First-principles data

Experimentally, bulk KTaO3 (Pm-3m) has a band gap of 3.4 eV. At the HISS level, a rhombohedral KTaO$_3$(11$\bar{2}$0) slab (space group R$\bar{3}$) (thickness t = 10.9 Å) shows a theoretical bandgap of 6.80 eV.

At the r²SCAN level, tetragonal NiIn$_3$AuAg (space group I4/mmm) shows an atomic volume of 19.0 Å³/atom.

At the DD-r2SCANH level, P substituting for N (site 2 of 7) in YSc5AlN7 (space group Cm) (1 in 14) shows a theoretical widest band gap in the vicinity of the Fermi level of 1.188 eV and a theoretical HOMO-LUMO energy gap ΔE$_{HL}$ of 1.188 eV.

According to PET-OMat-S (machine-learned potential), a neutral Sb-on-In antisite (site 5 of 6) in In6P4AsSb (space group P3m1) (36-atom cell, from the pure elements) has a formation energy of 1.59 eV.

At the MACE-MPA-0 (machine-learned potential) level, rhombohedral ordered Cd$_{0.5}$Zn$_{0.5}$Se (space group R3m) shows an atomic volume of 26.9 Å³/atom.

At the PBEsol level, the (110) surface of Fr3Bi (space group Fm-3m) (6.6 Å film) shows an E$_{vac}$ − E$_F$ of 2.05 eV.

According to r2SCAN+D3(BJ), the neutral point defect Cu$_{S}$ in tetragonal LaCu$_2$Bi$_2$S$_2$O$_4$ (space group I4/mmm) (33-atom supercell, referenced to the pure elements) has a formation energy of 2.67 eV.

According to r2SCAN+rVV10, a 2D sheet of triclinic HMnCl$_3$ (space group P$\bar{1}$) (number of layers: 2) (remark: not the ground state) has a maximum atom-resolved spin moment of 4.543 μB.

According to PBEsol, rhombohedral Rh$_3$Ga$_2$Al$_2$ (space group R$\bar{3}$m) has a heat of formation of -0.78 eV per atom.

According to r2SCAN+SOC, La2Pd6B (space group R-3m) has a DOS near E$_F$ (about ±0.2 eV) of 0.287 states/eV per atom.

According to HSE06, Re substituting for Mo in TiMo2TaS8 (space group P-6m2) (1 in 6) (remark: doubtful) has a total spin moment per cell of 2.21 μB.

According to HSE06, the point defect As$_{Se}$ (site 2 of 3) in monoclinic SrSn$_4$Se$_5$ (space group C2/m) (1/15 substitution) has a theoretical HOMO-LUMO energy gap ΔE$_{HL}$ of 0.000 eV.